Ni(100) contact to monolayer GaS by r2SCAN+rVV10 with HSE06 band edges (remark: this method failed a lab check: a barrier's change between two contacts, against spectra) → Φ$_{Bn}$ 0.857 eV, Φ$_{Bp}$ 2.417 eV
cubic Rh(100) on tetragonal Sr$_3$Ti$_2$O$_7$(001) by r2SCAN+rVV10 with HSE06 band edges (remark: this method failed a lab check: a barrier's change between two metals on one substrate) → Φ$_{Bn}$ 0.66 eV, Φ$_{Bp}$ 2.79 eV
a-CaO/monolayer WSe$_2$ gate stack by r2SCAN with hybrid band edges (remark: a learned potential made the glass; this method failed its lab check) → barrier height for electrons going from the semiconductor to the insulator 2.471 eV, barrier height for holes going from the semiconductor to the insulator 0.534 eV
VTe$_2$ contact to monolayer GeSe by r2SCAN+rVV10 with HSE06 band edges (remark: this method failed a lab check: a barrier's change between two contacts, against spectra) → Φ$_{Bn}$ 1.465 eV, Φ$_{Bp}$ 0.405 eV